Relaxed structures from a DFT study of the Ga vacancy at the Ga core of the Lomer edge dislocation in GaAs (F-43m)

They can include metastable forms and reference structures, such as a clean host or a free molecule. Learned potentials proposed many of the starting structures, and made any amorphous part.

The defect in the dipole's cell (As280Ga279, charge +3), relaxed in r2SCAN:
559
Lattice="19.9079 -20.1493 -2.0116 19.9108 20.1493 1.9971 0 0 16.0337" pbc="T T T"
Ga 19.939 -18.006 -0.009
As 22.033 -16.563 -0.01
As 18.066 -16.513 -0.009
Ga 20.438 -12.254 -0.008
Ga 24.433 -12.285 -0.01
Ga 16.542 -12.149 -0.007
Ga 12.627 -11.984 -0.006
As 26.505 -10.875 -0.009
As 18.528 -10.759 -0.005
As 22.455 -10.821 -0.009
As 10.612 -10.677 -0.003
As 14.636 -10.684 -0.005
Ga 8.638 -6.663 -0.013
Ga 12.599 -6.689 -0.008
Ga 16.485 -6.562 -0.017
Ga 20.406 -6.518 0.005
Ga 24.396 -6.476 -0.01
Ga 28.478 -6.37 -0.012
Ga 32.585 -6.367 -0.013
As 10.634 -5.348 -0.008
As 6.73 -5.218 -0.01
As 14.482 -5.204 -0.022
As 18.388 -5.094 0.032
As 22.332 -5.042 -0.005
As 26.365 -4.975 -0.011
As 34.695 -4.97 -0.014
As 30.529 -4.849 -0.013
Ga 9.359 -1.231 0.006
Ga 11.784 -1.194 -0.011
Ga 5.518 -0.834 0.002
Ga 15.723 -0.806 0.016
Ga 19.728 -0.762 -0.003
Ga 1.524 -0.746 -0.002
Ga 23.744 -0.703 -0.01
Ga 37.315 -0.698 -0.015
Ga 27.827 -0.62 -0.012
Ga 33.228 -0.617 -0.014
As 19.545 -19.405 1.995
Ga 18.285 -15.099 1.995
Ga 22.25 -15.141 1.995
As 20.321 -13.673 1.996
As 24.341 -13.738 1.992
As 16.471 -13.522 1.997
Ga 18.522 -9.36 1.994
Ga 22.467 -9.382 1.999
Ga 26.503 -9.383 1.993
Ga 30.527 -9.381 1.991
Ga 10.611 -9.332 1.997
Ga 14.624 -9.34 1.998
As 8.612 -8.001 1.995
As 12.623 -8.017 1.999
As 16.564 -7.926 1.993
As 20.48 -7.923 2.008
As 24.466 -7.931 1.994
As 28.512 -7.867 1.992
Ga 10.618 -4.017 1.998
Ga 6.83 -3.865 1.999
Ga 14.376 -3.858 1.994
Ga 18.178 -3.634 2
Ga 22.15 -3.607 1.995
Ga 26.232 -3.52 1.992
Ga 34.827 -3.516 1.99
Ga 30.532 -3.355 1.991
As 8.783 -2.516 2.002
As 12.439 -2.489 1.978
As 5.106 -2.22 2.004
As 16.109 -2.22 2.002
As 20.059 -2.156 2.001
As 24.065 -2.119 1.994
As 36.987 -2.116 1.988
As 28.228 -2.021 1.992
As 32.826 -2.02 1.99
Ga 8.155 1.92 2.009
Ga 13.007 1.96 2.028
Ga 4.036 2.098 2.003
Ga 17.176 2.115 2.01
Ga 21.194 2.148 1.997
Ga 25.13 2.206 1.995
Ga 35.916 2.205 1.988
Ga 28.789 2.683 1.992
Ga 32.254 2.683 1.991
As 10.597 3.135 2.005
As 6.226 3.474 2.003
As 14.977 3.473 2
As 19.095 3.589 1.997
As 23.067 3.64 1.995
As 26.767 3.935 1.993
As 34.277 3.933 1.99
As 30.522 4.28 1.992
Ga 8.594 7.748 2.01
Ga 12.632 7.754 2.008
Ga 16.697 7.868 1.995
Ga 20.697 7.898 1.993
Ga 24.594 8.008 1.994
Ga 28.506 8.168 1.993
As 10.613 9.261 2.001
As 14.631 9.28 1.998
As 18.68 9.33 1.992
As 22.605 9.393 1.993
As 26.502 9.473 1.995
Ga 24.642 13.584 1.99
Ga 16.764 13.686 1.997
Ga 20.766 13.668 1.995
As 18.823 15.123 1.995
As 22.783 15.106 1.994
Ga 19.939 -18.006 3.999
As 22.034 -16.564 3.998
As 18.066 -16.513 3.999
Ga 24.434 -12.289 3.996
Ga 20.432 -12.249 3.999
Ga 16.54 -12.147 4.001
Ga 12.624 -11.98 4.002
As 26.505 -10.875 3.994
As 18.521 -10.75 4
As 22.456 -10.826 3.998
As 10.612 -10.669 4.002
As 14.633 -10.682 4.001
Ga 8.634 -6.666 4.003
Ga 12.595 -6.675 4.001
Ga 16.491 -6.563 4.001
Ga 20.379 -6.485 3.998
Ga 24.389 -6.473 3.997
Ga 28.474 -6.369 3.995
Ga 32.583 -6.367 3.994
As 10.621 -5.349 4.002
As 6.723 -5.223 4.003
As 14.495 -5.215 4.001
As 18.355 -5.046 3.999
As 22.324 -5.035 3.998
As 26.36 -4.974 3.996
As 34.693 -4.97 3.994
As 30.527 -4.848 3.995
Ga 9.379 -1.232 4.002
Ga 11.811 -1.221 4.002
Ga 5.529 -0.825 4.004
Ga 15.679 -0.811 4
Ga 1.525 -0.747 4.005
Ga 19.704 -0.742 3.999
Ga 23.737 -0.701 3.998
Ga 37.314 -0.699 3.992
Ga 27.824 -0.62 3.996
Ga 33.227 -0.618 3.994
As 7.735 0.531 4.003
As 13.467 0.536 4.001
As 3.663 0.695 4.005
As 17.553 0.697 3.999
As 21.59 0.747 3.998
As 25.624 0.818 3.998
As 35.423 0.818 3.992
As 29.28 1.347 3.996
As 31.765 1.346 3.995
Ga 10.608 4.674 4.002
Ga 6.396 4.92 4.003
Ga 14.817 4.935 4.001
Ga 18.883 5.017 4
Ga 22.851 5.056 3.999
Ga 26.677 5.307 3.997
Ga 34.367 5.303 3.995
Ga 30.522 5.577 3.996
As 8.573 6.23 4.003
As 12.645 6.236 4.002
As 16.789 6.414 4.001
As 20.812 6.479 4
As 24.664 6.634 3.999
As 28.513 6.838 3.998
As 32.532 6.836 3.996
Ga 14.643 10.773 4.001
Ga 18.678 10.776 4
Ga 22.608 10.788 3.996
Ga 26.517 10.824 3.994
As 16.679 12.226 4.001
As 20.664 12.242 3.998
As 24.563 12.218 3.995
As 12.632 12.285 4.002
Ga 22.964 16.515 4
Ga 19.003 16.552 4
As 21.085 17.999 3.999
As 19.545 -19.404 6.003
Ga 18.285 -15.1 6.003
Ga 22.249 -15.142 6.001
As 20.322 -13.674 6.001
As 24.342 -13.739 6.002
As 16.471 -13.522 6.004
Ga 18.522 -9.36 6.006
Ga 22.467 -9.382 5.996
Ga 26.506 -9.387 5.998
Ga 30.525 -9.38 5.995
Ga 10.611 -9.331 6.007
Ga 14.624 -9.34 6.003
As 8.612 -8.001 6.011
As 12.623 -8.017 6.003
As 16.564 -7.926 6.008
As 20.48 -7.922 5.99
As 24.468 -7.933 5.999
As 28.512 -7.867 5.998
Ga 10.618 -4.017 6.006
Ga 6.83 -3.865 6.007
Ga 14.377 -3.858 6.009
Ga 18.178 -3.633 5.998
Ga 22.149 -3.607 6.001
Ga 26.233 -3.52 6
Ga 34.827 -3.516 5.998
Ga 30.532 -3.356 5.999
As 8.783 -2.516 6.002
As 12.44 -2.489 6.027
As 5.106 -2.22 6.004
As 16.109 -2.22 5.997
As 20.059 -2.156 5.997
As 24.065 -2.12 6.001
As 36.987 -2.116 5.997
As 28.228 -2.021 6
As 32.826 -2.02 5.998
Ga 8.155 1.92 5.998
Ga 13.007 1.96 5.974
Ga 4.036 2.097 6.008
Ga 17.175 2.115 5.989
Ga 21.194 2.147 6.001
Ga 25.13 2.205 6.002
Ga 35.916 2.204 5.996
Ga 28.789 2.683 6
Ga 32.254 2.682 5.999
As 10.597 3.135 5.999
As 6.226 3.474 6.004
As 14.977 3.473 6.002
As 19.095 3.588 6.002
As 23.067 3.639 6.003
As 26.767 3.934 6
As 34.277 3.932 5.998
As 30.522 4.279 5.999
Ga 8.594 7.748 5.996
Ga 12.632 7.755 5.996
Ga 16.698 7.869 6.006
Ga 20.699 7.901 6.005
Ga 24.597 8.014 6.002
Ga 28.507 8.173 6
As 10.613 9.261 6.004
As 14.631 9.28 6.004
As 18.681 9.33 6.008
As 22.608 9.397 6.003
As 26.506 9.482 6.001
Ga 24.637 13.583 6.001
Ga 16.762 13.686 6.005
Ga 20.763 13.667 6.003
As 18.82 15.122 6.004
As 22.778 15.104 6.002
Ga 19.94 -18.006 8.007
As 22.033 -16.563 8.006
As 18.067 -16.513 8.007
Ga 20.438 -12.254 8.005
Ga 24.434 -12.285 8.003
Ga 16.542 -12.149 8.007
Ga 12.627 -11.984 8.009
As 26.507 -10.877 8.003
As 18.528 -10.759 8.004
As 22.455 -10.821 8.002
As 10.612 -10.677 8.007
As 14.635 -10.684 8.006
Ga 8.638 -6.663 8.019
Ga 12.599 -6.688 8.01
Ga 16.485 -6.562 8.018
Ga 20.406 -6.518 7.992
Ga 24.396 -6.476 8.003
Ga 28.478 -6.371 8.003
Ga 32.584 -6.367 8.002
As 10.634 -5.349 8.012
As 6.731 -5.218 8.017
As 14.482 -5.203 8.025
As 18.388 -5.093 7.966
As 22.333 -5.042 8.001
As 26.365 -4.976 8.003
As 34.694 -4.97 8.002
As 30.529 -4.849 8.003
Ga 9.359 -1.231 7.998
Ga 11.784 -1.194 8.016
Ga 5.518 -0.834 8.007
Ga 15.723 -0.806 7.984
Ga 19.728 -0.762 8.002
Ga 1.524 -0.747 8.013
Ga 23.744 -0.704 8.005
Ga 37.315 -0.699 8.001
Ga 27.827 -0.621 8.004
Ga 33.228 -0.618 8.002
As 7.719 0.528 7.995
As 13.464 0.538 8
As 3.662 0.696 8.012
As 17.58 0.7 7.989
As 21.594 0.746 8.006
As 25.626 0.819 8.006
As 35.423 0.818 8.001
As 29.28 1.347 8.004
As 31.765 1.346 8.003
Ga 10.59 4.722 7.954
Ga 6.393 4.913 8.006
Ga 14.804 4.927 7.996
Ga 18.876 5.008 8.008
Ga 22.847 5.055 8.006
Ga 26.675 5.306 8.004
Ga 34.367 5.303 8.002
Ga 30.521 5.577 8.003
As 8.556 6.247 8.002
As 12.643 6.247 8.002
As 16.782 6.405 8.019
As 20.805 6.474 8.01
As 24.661 6.633 8.004
As 28.511 6.838 8.003
As 32.531 6.836 8.001
Ga 14.641 10.774 8.007
Ga 18.681 10.782 8.009
Ga 22.609 10.79 8.008
Ga 26.518 10.824 8.007
As 16.678 12.226 8.009
As 20.666 12.246 8.008
As 24.564 12.22 8.008
As 12.631 12.285 8.009
Ga 22.964 16.515 8.005
Ga 19.003 16.552 8.008
As 21.085 17.999 8.007
Ga 12.852 2.23 9.642
As 16.209 -2.336 9.905
As 19.559 -19.406 10.012
Ga 18.286 -15.099 10.011
Ga 22.25 -15.142 10.01
As 20.323 -13.673 10.01
As 24.342 -13.736 10.009
As 16.472 -13.522 10.012
Ga 18.537 -9.373 10.009
Ga 22.47 -9.383 10.008
Ga 26.508 -9.388 10.008
Ga 30.527 -9.38 10.007
Ga 10.61 -9.344 10.013
Ga 14.628 -9.349 10.013
As 8.608 -8.019 10.011
As 12.624 -8.031 10.009
As 16.578 -7.945 10.008
As 20.485 -7.922 10.005
As 24.471 -7.934 10.008
As 28.514 -7.867 10.008
Ga 10.618 -4.046 10.032
Ga 6.833 -3.87 10.029
Ga 18.272 -3.738 9.974
Ga 22.174 -3.622 10.008
Ga 26.243 -3.524 10.008
Ga 34.83 -3.516 10.007
Ga 30.536 -3.357 10.008
As 8.808 -2.523 10.003
As 5.12 -2.216 10.019
As 20.083 -2.175 10.001
As 24.078 -2.123 10.008
As 36.992 -2.116 10.005
As 28.234 -2.022 10.008
As 32.829 -2.02 10.007
Ga 8.108 1.886 10.002
Ga 4.033 2.095 10.017
Ga 17.167 2.081 9.978
Ga 21.186 2.143 10.007
Ga 25.126 2.205 10.01
Ga 35.916 2.205 10.005
Ga 28.788 2.683 10.008
Ga 32.254 2.683 10.007
As 10.533 3.205 9.988
As 6.22 3.476 10.018
As 19.073 3.581 10.017
As 23.059 3.638 10.011
As 26.764 3.934 10.008
As 34.277 3.933 10.006
As 30.52 4.28 10.007
Ga 8.598 7.746 10.012
Ga 12.627 7.764 10.001
Ga 16.698 7.875 10.014
Ga 20.696 7.9 10.012
Ga 24.593 8.009 10.009
Ga 28.506 8.168 10.007
As 10.61 9.265 10.012
As 14.629 9.283 10.012
As 18.681 9.334 10.014
As 22.605 9.394 10.01
As 26.501 9.473 10.007
Ga 24.642 13.586 10.013
Ga 16.763 13.687 10.014
Ga 20.767 13.67 10.012
As 18.823 15.123 10.013
As 22.783 15.108 10.011
Ga 14.389 -3.874 10.059
As 12.428 -2.468 10.069
As 14.95 3.452 10.05
Ga 19.94 -18.006 12.016
As 22.034 -16.563 12.014
As 18.067 -16.512 12.015
Ga 20.439 -12.254 12.015
Ga 24.434 -12.285 12.014
Ga 16.545 -12.15 12.017
Ga 12.627 -11.986 12.018
As 26.508 -10.877 12.013
As 18.53 -10.758 12.017
As 22.456 -10.821 12.014
As 10.612 -10.679 12.019
As 14.637 -10.687 12.017
Ga 8.625 -6.693 12.02
Ga 12.596 -6.708 12.018
Ga 16.524 -6.597 12.017
Ga 20.41 -6.518 12.015
Ga 24.401 -6.48 12.014
Ga 28.48 -6.372 12.013
Ga 32.585 -6.367 12.012
As 10.62 -5.383 12.019
As 14.514 -5.263 12.018
As 6.726 -5.236 12.02
As 18.393 -5.087 12.016
As 22.339 -5.045 12.015
As 26.369 -4.977 12.013
As 34.695 -4.97 12.011
As 30.531 -4.849 12.012
Ga 9.446 -1.334 12.019
Ga 16.318 -1.256 12.017
As 12.005 -1.012 12.02
Ga 5.569 -0.834 12.021
Ga 19.774 -0.787 12.016
Ga 1.542 -0.748 12.022
Ga 23.756 -0.711 12.014
Ga 37.322 -0.699 12.01
Ga 27.831 -0.621 12.013
Ga 33.23 -0.617 12.011
As 7.835 0.499 12.021
As 3.697 0.691 12.022
As 17.585 0.723 12.016
As 21.608 0.75 12.015
As 25.63 0.82 12.015
As 35.429 0.818 12.009
As 29.282 1.348 12.012
As 31.767 1.347 12.011
Ga 10.622 4.725 12.019
Ga 6.393 4.918 12.02
Ga 14.787 4.961 12.018
Ga 18.87 5.012 12.016
Ga 22.845 5.054 12.015
Ga 26.674 5.305 12.013
Ga 34.368 5.303 12.01
Ga 30.521 5.577 12.012
As 8.566 6.237 12.019
As 12.641 6.268 12.018
As 16.78 6.412 12.017
As 20.803 6.473 12.016
As 24.659 6.632 12.013
As 28.511 6.836 12.012
As 32.531 6.835 12.01
Ga 14.64 10.774 12.018
Ga 18.68 10.783 12.017
Ga 22.605 10.786 12.014
Ga 26.511 10.813 12.012
As 16.677 12.226 12.018
As 20.666 12.246 12.016
As 24.561 12.214 12.013
As 12.631 12.286 12.019
Ga 22.973 16.515 12.016
Ga 19.008 16.553 12.017
As 21.094 18 12.016
As 19.545 -19.404 14.02
Ga 18.286 -15.1 14.02
Ga 22.25 -15.142 14.02
As 20.323 -13.673 14.02
As 24.341 -13.737 14.018
As 16.472 -13.522 14.022
Ga 18.537 -9.373 14.024
Ga 22.47 -9.383 14.02
Ga 26.508 -9.388 14.019
Ga 30.526 -9.381 14.021
Ga 10.611 -9.344 14.024
Ga 14.628 -9.349 14.022
As 8.608 -8.019 14.028
As 12.624 -8.031 14.027
As 16.578 -7.945 14.027
As 20.485 -7.922 14.025
As 24.471 -7.934 14.019
As 28.514 -7.867 14.018
Ga 10.616 -4.046 14.005
Ga 6.832 -3.871 14.012
Ga 14.388 -3.874 13.978
Ga 22.174 -3.621 14.021
Ga 26.243 -3.524 14.018
Ga 34.831 -3.516 14.015
Ga 30.536 -3.356 14.017
As 8.807 -2.523 14.035
As 12.427 -2.469 13.97
As 5.12 -2.216 14.024
As 20.083 -2.175 14.03
As 24.078 -2.123 14.021
As 36.992 -2.116 14.014
As 28.234 -2.021 14.018
As 32.829 -2.02 14.015
Ga 8.108 1.887 14.038
Ga 4.033 2.095 14.028
Ga 21.186 2.143 14.023
Ga 25.126 2.205 14.02
Ga 35.917 2.205 14.013
Ga 28.788 2.683 14.017
Ga 32.254 2.683 14.016
As 10.532 3.205 14.049
As 6.22 3.477 14.023
As 14.95 3.453 13.986
As 19.073 3.58 14.016
As 23.059 3.638 14.019
As 26.764 3.934 14.017
As 34.277 3.933 14.015
As 30.52 4.28 14.016
Ga 8.598 7.746 14.027
Ga 12.627 7.764 14.036
Ga 16.697 7.875 14.021
Ga 20.695 7.899 14.019
Ga 24.593 8.008 14.018
Ga 28.505 8.166 14.017
As 10.61 9.265 14.026
As 14.629 9.283 14.024
As 18.681 9.333 14.02
As 22.605 9.393 14.018
As 26.501 9.472 14.017
Ga 24.632 13.576 14.018
Ga 16.763 13.686 14.022
Ga 20.765 13.668 14.02
As 18.822 15.123 14.021
As 22.781 15.106 14.019
Ga 18.271 -3.737 14.058
As 16.208 -2.336 14.128
Ga 17.167 2.081 14.055
Ga 12.852 2.23 14.393
As 7.719 0.528 16.045
As 13.464 0.538 16.035
As 3.662 0.696 16.032
As 17.58 0.7 16.043
As 21.595 0.747 16.025
As 25.626 0.82 16.023
As 35.423 0.819 16.017
As 29.28 1.348 16.021
As 31.765 1.347 16.02
Ga 6.392 4.915 16.036
Ga 14.804 4.927 16.04
Ga 18.876 5.008 16.025
Ga 22.847 5.054 16.024
Ga 26.675 5.305 16.022
Ga 34.368 5.303 16.02
Ga 30.521 5.577 16.021
As 8.556 6.247 16.037
As 12.643 6.247 16.035
As 16.781 6.405 16.016
As 20.805 6.473 16.022
As 24.661 6.632 16.022
As 28.511 6.837 16.022
As 32.532 6.835 16.02
Ga 14.641 10.774 16.029
Ga 18.68 10.782 16.025
Ga 22.605 10.786 16.023
Ga 26.511 10.813 16.023
As 16.678 12.226 16.026
As 20.666 12.245 16.024
As 24.561 12.213 16.023
As 12.631 12.285 16.028
Ga 22.972 16.515 16.023
Ga 19.008 16.552 16.025
As 21.094 18 16.023
Ga 10.591 4.722 16.084
